Simulation summary

crystal; symmetry; case; theory; remark; result
niobium trialuminide (NbAl3); I4/mmm, #139; P hopping between interstitial positions; PBEsol on rescaled r2SCAN geometries; not checked against measurements; "migration barrier for 3D diffusion without ZPE correction 0.84 eV; ZPE-corrected 3D migration barrier (ZPE from r2SCAN) 0.82 eV"
Si0.5Ge0.5(100)-(2×1), with one Cl on each dimer atom; -; etch step H(g) → H (on its neighbour Si), with the surface's Ge-Si parted (the first reaction of H• near the Ge-Si dimer bond of (*Si)2(*SiCl)GeCl), near the site: one Si atom starts bonded to Cl at 2.04, Ge at 2.38, Ge at 2.39, Ge at 2.46 Å, 1.22 nm² cell; HSE06-D3(BJ)//r2SCAN+rVV10 with a ωB97M-V cluster correction; "not checked against measurements; its electronic state is in doubt; one random arrangement of the alloy"; reaction energy with the separated reactants as the zero of energy -1.15 eV
O vacancy near the interface of amorphous Al2O3 on monolayer WSe2; -; interface 2, 5.5 Å into a-Al2O3, site CN = 3 (Al), εF at VBM of ML-WSe2, μ set by the O2 molecule; HSE06+D3(BJ); "one site in one model; includes a wider rearrangement of the stack; an unsure charge correction; a lower structure may be missing; not checked against measurements"; ΔHf (q = +2) 3.30 eV
Mg atom inserted into amorphous Ru80P20; -; seeded in the largest open-volume sites and relaxed, site-averaged; RPBE on r2SCAN geometries; "the same calculation in r2SCAN missed its lab check; a learned potential made the glass; other atoms move most in some hops; some hops end in hardly any well; single hops understate the barrier to diffusion"; minimum single-hop barrier 1.22 eV
unsupported 5-cation-layer ZrO2 (111) slab cleaved from the cubic Fm-3m phase; -; at +3% biaxial strain, bare, held to its symmetry; one-shot HSE06 on r2SCAN+rVV10 orbitals and geometries; not checked against measurements; energy of the equally strained parent crystal relative to the unstrained bulk monoclinic (P21/c) phase 237.3 meV per cation
copper dialuminide (CuAl2); I4/mcm, #140; Nb randomly substituted for Al, defect-to-lattice-site ratio 6.2:100, corresponding to 9% of the aluminum positions; PBEsol; -; "shortest Nb–Nb distance 2.59 angstrom; closest Nb···Cu contact 2.61 angstrom; closest Nb···Al contact 2.58 angstrom; shortest Cu–Cu distance 2.35 angstrom; closest Cu···Al contact 2.39 angstrom; shortest Al–Al distance 2.61 angstrom"
aqueous Si-C hydrolysis of low-k OSG (cluster model Si(OH)3-CH3); -; in neat water with 2 additional explicit waters, direct route without adduct formation; ωB97M-V/SMD//B3LYP-D4; this method missed its lab check; "ΔE‡_elec(gas) contribution to ΔG‡ (25 °C) 138.8 kJ/mol; implicit-solvent correction to the activation free energy at 25 °C 18.0 kJ/mol; ZPE correction to the activation free energy at 25 °C 7.7 kJ/mol; thermal contribution to the activation enthalpy (excluding zero-point energy) at 25 °C -8.7 kJ/mol; −TΔS‡ at 25 °C 60.5 kJ/mol"
a-GaZnO (Ga:Zn = 1:5); -; O atom (of those within 4 Å) whose 1s level changes most at an O vacancy (charge +2); LAK on r2SCAN geometries; "such values missed their lab check; a learned potential made the glass; some sites include a lasting rearrangement of the glass"; "29-site mean of the magnitude of C_Q = eQV_zz/h for O-17 2.99 MHz; ¹⁷O NMR quadrupolar coupling magnitude abs(C_Q), lowest of 29 sites 0.76 MHz; ¹⁷O C_Q magnitude (max of 29 sites) 5.18 MHz; SD (1σ) of abs(C_Q) for ¹⁷O over 29 sites 1.16 MHz; unsigned ¹⁷O QCC (C_Q), avg. of the 5 O(1 Ga, 2 Zn) sites 4.41 MHz; unsigned ¹⁷O QCC (C_Q), avg. of the 12 O(1 Ga, 3 Zn) sites 2.78 MHz"
(Sr, Ge) co-doped layered hexagonal AlN with 4.17% Sr and 4.17% Ge on the cation sites, layers held flat; -; zero pressure, one Al44Sr2Ge2N48 SQS; PBEsol; not checked against measurements; energy above the wurtzite phase 239.2 meV per formula unit
α-aluminium oxide; -; Zr_Al–Hf_Al, global-minimum configuration found for each charge state; DD-r2SCAN; not checked against measurements; "relaxation volume for q = -1, EF at the VBM 26.0 Å³; ΔV_rel (q = -1, EF = EC) 17.9 Å³"
amorphous TiSi2O6; -; reaction Si-O + NH3 → Si-NH2 + H-O of one molecule with one Si-O bond, at one 1.6 Å bond picked as typical, with the attacked Si bonded to 4 O, and the leaving O to 1 Si and 2 Ti at angles of 100° and 151° to the bond; r2SCAN on r2SCAN+rVV10 geometries; "the same calculation in r2SCAN+rVV10 missed its lab check on reaction energies; a learned potential made the glass; other bonds change too; the search is unsure in glasses with a metal; the attacked bond doesn't fully break; includes a lasting rearrangement of the glass"; reaction energy relative to the gas-phase molecule and the pristine glass (negative = exothermic) 0.84 eV
h-BN; P63/mmc; C on N's site next to Mg on B's site, at the measured lattice, charge +1, spin 1/2, about Cs symmetry; HSE06; -; "net spin magnetization summed over all B sites 0.02 electrons; net spin magnetization summed over all C sites -0.10 electrons; net spin magnetization summed over all Mg sites 0.01 electrons; net spin magnetization summed over all N sites 1.08 electrons"
defect complex of an oxygen vacancy and an added hydrogen atom near the a-ZrO2/a-Al2O3 heterointerface; -; within non-crystalline Al2O3, 0.1 Å from interface no. 1; r²SCAN; "one site in one model; the defect moves or rebonds away from this site; not checked against measurements"; binding energy of H relative to a free H atom (positive if bound), Fermi level at the CBM of amorphous ZrO2 2.86 eV
ordered Hf0.5Zr0.5O2; Pc, #7; S_O, O site, 2 Hf + 1 Zr neighbours at a mean 2.11 Å, net moment 1 μB at charge +3 and 0 μB at charge +2, metastable form at charge +2; HSE06; "one charge is never the lowest (negative U); such energies were too low in their lab check"; vertical emission energy for radiative electron capture at charge state +3 3.09 eV
3-atom Ir nucleus on an Al(111) substrate; -; lowest-energy configuration found, surface reaction allowed; r2SCAN+rVV10; "this method missed its lab check; it reacts with the surface, and a lower structure may well be missing"; energy per atom to break the cluster up completely into isolated adatoms on the surface 0.58 eV
acid dissociation [Pt(C2O4)(H2O)2] ⇌ [Pt(C2O4)(OH)(H2O)]⁻ + H⁺ in water; -; ligand, in any protonation state: oxalate; ωB97M-V/SMD//B3LYP-D4 with no outer waters and a literature proton hydration energy; "this method missed its lab check; the method's mean absolute error on like measurements is 4.1 log units"; "−log₁₀ Ka (T = 25 °C) 2.5; standard reaction Gibbs energy at 25 °C 14.3 kJ/mol"
HfO2; Pca21; Sr on Hf's site next to Sr on Hf's site, charge -1, spin 1/2, about C1 symmetry, nucleus: O with 1 O at 2.06 Å and 4 Hf at 2.14 to 2.29 Å, 2.06 Å from the atom with the most spin; PBEsol on HSE06 geometries; the electron may be partly the host's own; "¹⁷O Fermi contact term -61.8 MHz; A_dip(¹⁷O) (A∥ = A_iso + 2A_dip) -53.6 MHz; quadrupolar coupling constant χ of oxygen-17 -5.22 MHz; ∫(ρ↑ − ρ↓) dV over the atom's Voronoi cell 0.339 electrons"
amorphous 4:1:1 indium-gallium-zinc oxide; -; "O atom (bonded to 3 In and 1 Ga; 3.34 Å from the defect) at an O vacancy holding two H (charge +2; as one H on metal and a hydroxyl; the missing O was bonded to 3 In and 1 Zn; nearest metals In at 2.1 Å, In at 2.3 Å, Zn at 2.3 Å, In at 2.6 Å and Ga at 3.3 Å)"; r²SCAN; "such values missed their lab check; a learned potential made the glass"; "¹⁷O quadrupolar coupling constant C_Q 2.27 MHz; EFG asymmetry parameter η 0.72"
zircon-type ZrSiO4; -; N_O, charge +3, spin 1, about C1 symmetry, nucleus: N with 1 O at 1.29 Å and 2 Zr at 2.54 to 2.89 Å, part of the defect and with the most spin; HSE06; "this charge is never the stable one; a lower, rearranged state exists"; "smallest-magnitude principal value of the ¹⁴N hyperfine tensor -13.9 MHz; nitrogen-14 hyperfine interaction tensor eigenvalue with the middle absolute value 49.3 MHz; ¹⁴N hyperfine A-tensor eigenvalue with the largest absolute value 53.9 MHz; core-polarization correction to the ¹⁴N Fermi-contact hyperfine coupling -41.8 MHz"
cubic TaN(100) + 10.4 F/nm² (adsorbed on the bare surface); -; removal of one surface atom as NF3(g), 0.77 nm² surface cell; r2SCAN+rVV10; "not checked against measurements; an upper bound; r2SCAN+rVV10's magnetism here may be an artefact; the starting surface has a lower form"; energy of removal at the most favourable site found, using surface ligands where any are needed 14.26 eV
Si–O bond cleavage in Si(OSiH3)3-OSiH3 (SiO2 cluster model) by HF2⁻ and NH4⁺ in aqueous solution; -; associative route in 1 M pre-associated etchant with 3 extra explicit solvent waters; PBE0-D3(BJ)/SMD//B3LYP-D4; this method missed its lab check; "Gibbs energy change ΔG for forming the prereaction complex from the separated reactants at 25 °C 33.1 kJ/mol; Gibbs free energy of the first transition state (Si-F bond formation) relative to the separated reactants at 25 °C 62.4 kJ/mol; G(adduct intermediate) − G(separated reactants) at 25 °C 46.3 kJ/mol; Gibbs free energy ΔG at 25 °C of the second transition state, involving cleavage of the Si–O bond and 2 hydrogen transfers, referenced to infinitely separated reactants 60.6 kJ/mol; ΔG of the product complex vs. separated reactants (25 °C) 27.2 kJ/mol"
a-InZnO (In:Zn = 1:3); -; "O atom (bonded to 2 In and 1 Zn; to 2 In and 2 Zn without the defect; 2.66 Å from the defect) at an O vacancy (charge +2; the missing O was bonded to 1 In and 4 Zn; nearest metals Zn at 2.0 Å, Zn at 2.1 Å, Zn at 2.3 Å, In at 2.4 Å and Zn at 3.0 Å)"; r²SCAN; "such values missed their lab check; a learned potential made the glass; includes a lasting rearrangement of the glass"; "¹⁷O quadrupolar coupling constant C_Q -3.62 MHz; EFG asymmetry parameter η 0.81"
inverse spinel dizinc stannate; P4_122, #91; Li_Zn, substitutional 4a site bonded to 6 O, mean bond length at the site 2.12 Å, atoms exchanged with the pure elemental phases; HSE06; not checked against measurements; "midgap formation energy 0.34 eV; lowest-formation-energy charge state at midgap -1 e; formation energy E_f of the defect with charge +1 for a Fermi level at the top of the valence band 0.67 eV; formation energy E_f of the defect with charge -1 for a Fermi level at the top of the valence band 1.99 eV"
the reactant complex of the gas-phase protolysis Ru(Me-amd)2(CO)2 + (CH3)2NNH2 → Ru(CH3N(CH3)NH)(Me-amd)(CO)2 + HMe-amd; -; "singlet; HMe-amd: N,N'-dimethylacetamidine, Me-amd: N,N'-dimethylacetamidinate"; PBE0-D3(BJ)//ωB97X-D3(BJ); not checked against measurements; enthalpy at 298 K with respect to the infinitely separated reactants -27.6 kJ/mol